Simulation summary

An O atom (bonded to 2 In and 2 Zn; 3.42 Å from the defect) at an O vacancy holding one H (charge +1; as H on metal; the missing O was bonded to 2 In and 1 Ga; nearest metals Ga at 1.9 Å, In at 2.1 Å, In at 2.7 Å, In at 3.5 Å and In at 3.6 Å) in amorphous InGaZnO4 was studied in HSE06 on r²SCAN geometries (remark: such values missed their lab check; a learned potential made the glass), where its ¹⁷O NMR quadrupolar coupling parameter C_Q equals -3.59 MHz. Within r2SCAN meta-GGA, an O atom (bonded to 2 In and 2 Zn at 1.90 to 2.21 Å) in amorphous InZnO_x (In/Zn = 1/1) (non-defective cell, melt-quench realization 1) (remark: such values missed their lab check; a learned potential made the glass) is found to have a ¹⁷O NMR quadrupolar coupling parameter C_Q of 2.76 MHz and a quadrupolar asymmetry parameter η<sub>Q</sub> of 0.68. An O atom (bonded to 2 In and 1 Ga; 3.88 Å from the defect) at interstitial H (charge -1; as a hydroxyl; nearest metals Ga at 2.5 Å, In at 2.7 Å, Ga at 3.2 Å, In at 3.2 Å and Ga at 3.5 Å) in amorphous phase of In-Ga-Zn-O with 2:2:1 cation stoichiometry was studied in r2SCAN meta-GGA (remark: such values missed their lab check; a learned potential made the glass; it may ionize in a larger cell; metals trap two of the electrons, and in HSE06 such forms are almost never as stable as charge +1; includes a lasting rearrangement of the glass; the sign means little, as η is near 1), where its ¹⁷O NMR quadrupolar coupling parameter C_Q equals -5.19 MHz and its quadrupolar asymmetry parameter η<sub>Q</sub> equals 0.91. An O atom (bonded to 1 Ga and 3 Zn; 3.54 Å from the defect) at an O vacancy holding one H (charge -1; as H on metal; the missing O was bonded to 1 In, 1 Ga and 1 Zn; nearest metals Ga at 1.7 Å, In at 2.1 Å, Zn at 2.5 Å, Ga at 2.9 Å and Ga at 3.1 Å) in amorphous phase of In-Ga-Zn-O with 1:2:1 cation stoichiometry was studied in LAK on r²SCAN geometries (remark: such values missed their lab check; a learned potential made the glass; it may ionize in a larger cell; metals trap two of the electrons, and in HSE06 such forms are almost never as stable as charge +1), where its ¹⁷O NMR quadrupolar coupling parameter C_Q equals -3.24 MHz. An O atom (bonded to 3 In and 1 Ga; 2.98 Å from the defect) at an O vacancy holding two H (charge 0; as two H on metals; the missing O was bonded to 4 In; nearest metals In at 2.1 Å, In at 2.2 Å, In at 2.6 Å, In at 2.6 Å and In at 3.5 Å) in amorphous InGaO_x (In/Ga = 2/1) was studied in r2SCAN meta-GGA (remark: such values missed their lab check; a learned potential made the glass), where its ¹⁷O NMR quadrupolar coupling parameter C_Q equals 1.93 MHz and its quadrupolar asymmetry parameter η<sub>Q</sub> equals 0.48. Within r2SCAN meta-GGA, an O atom (bonded to 4 In; 2.38 Å from the defect) at an O vacancy holding one H (charge +1; as H on metal; the missing O was bonded to 3 In and 1 Zn; nearest metals Zn at 1.7 Å, In at 2.2 Å, In at 2.5 Å, In at 2.6 Å and In at 3.4 Å) in amorphous phase of In-Ga-Zn-O with 3:1:2 cation stoichiometry (remark: such values missed their lab check; a learned potential made the glass; includes a lasting rearrangement of the glass) is found to have a ¹⁷O NMR quadrupolar coupling parameter C_Q of 0.97 MHz and a quadrupolar asymmetry parameter η<sub>Q</sub> of 0.81. An O atom (bonded to 1 In and 2 Ga; 3.14 Å from the defect) at interstitial H (charge -1; as a hydroxyl; nearest metals Ga at 2.3 Å, Zn at 2.5 Å, Zn at 2.5 Å, Zn at 2.5 Å and Ga at 2.6 Å) in amorphous In-Ga-Zn oxide (In:Ga:Zn = 4:2:3) was studied in LAK on r²SCAN geometries (remark: such values missed their lab check; a learned potential made the glass; it may ionize in a larger cell; metals trap two of the electrons, and in HSE06 such forms are almost never as stable as charge +1), where its ¹⁷O NMR quadrupolar coupling parameter C_Q equals -4.08 MHz. An O atom (neighbours Zn at 1.89 Å (which has 3 O), Zn at 2.00 Å (4 O), In at 2.11 Å (5 O), In at 2.26 Å (6 O); 2.7 Å from the defect) at an O vacancy holding one H (charge +1; as H on metal; the missing O was bonded to 2 In and 2 Zn; nearest metals Zn at 2.0 Å, In at 2.2 Å, In at 2.2 Å, Zn at 2.5 Å and Zn at 3.5 Å) in amorphous phase of In-Ga-Zn-O with 2:1:1 cation stoichiometry was studied in HSE06 on r²SCAN geometries (remark: such values missed their lab check; a learned potential made the glass), where its ¹⁷O NMR quadrupolar coupling parameter C_Q equals 2.16 MHz and its quadrupolar asymmetry parameter η<sub>Q</sub> equals 0.51. Within LAK on r²SCAN geometries, an O atom (bonded to 4 In at 2.15 to 2.41 Å) in a-In<sub>2</sub>O<sub>3</sub> (non-defective cell, melt-quench realization 2) (remark: such values missed their lab check; a learned potential made the glass) is found to have a ¹⁷O NMR quadrupolar coupling parameter C_Q of -1.82 MHz. Within LAK on r²SCAN geometries, an O atom (bonded to 2 Ga and 1 Zn; 2.81 Å from the defect) at an O vacancy holding one H (charge +1; as H on metal; the missing O was bonded to 2 Ga and 1 Zn; nearest metals Ga at 2.0 Å, Ga at 2.0 Å, Zn at 2.9 Å, Ga at 3.2 Å and Ga at 3.3 Å) in amorphous phase of In-Ga-Zn-O with 1:3:2 cation stoichiometry (remark: such values missed their lab check; a learned potential made the glass) is found to have a ¹⁷O NMR quadrupolar coupling parameter C_Q of 5.03 MHz. An O atom (bonded to 4 Zn; 2.90 Å from the defect) at an O vacancy holding one H (charge -1; as H on metal; the missing O was bonded to 2 In and 2 Zn; nearest metals Zn at 1.8 Å, In at 2.0 Å, Zn at 2.3 Å, In at 2.7 Å and In at 3.7 Å) in amorphous phase of In-Ga-Zn-O with 5:1:6 cation stoichiometry was studied in HSE06 on r²SCAN geometries (remark: such values missed their lab check; a learned potential made the glass; it may ionize in a larger cell; metals trap two of the electrons, and in HSE06 such forms are almost never as stable as charge +1; the sign means little, as η is near 1), where its ¹⁷O NMR quadrupolar coupling parameter C_Q equals 2.52 MHz. An O atom (bonded to 2 In and 2 Ga; 3.79 Å from the defect) at interstitial H (charge -1; as a hydroxyl; nearest metals Ga at 2.5 Å, Ga at 2.5 Å, In at 2.5 Å, In at 2.6 Å and In at 2.7 Å) in amorphous InGaO_x (In/Ga = 3/1) was studied in HSE06 on r²SCAN geometries (remark: such values missed their lab check; a learned potential made the glass; metals trap two of the electrons, and in HSE06 such forms are almost never as stable as charge +1), where its ¹⁷O NMR quadrupolar coupling parameter C_Q equals -3.04 MHz.